Computed values

Crystal & Case & Functional & Remark & Pt 4f core-level shift (CLS) referenced to the mean binding energy within the electrode in the absence of the defect [eV] \\
\hline
monoclinic HfO2(010) between Pt(111) electrodes & Pt atom (bonded to 1 F at 2.24 Å and 9 Pt at 2.65 to 3.02 Å; bonded to the added F; 0.3 Å into the electrode from the electrode's outer plane) at interstitial F (1.9 Å into the monoclinic HfO2(010) from the electrode's outer plane) in a stack & r2SCAN ΔSCF & atoms' shifts narrowly missed their lab check; one small model of the interface & -0.07 \\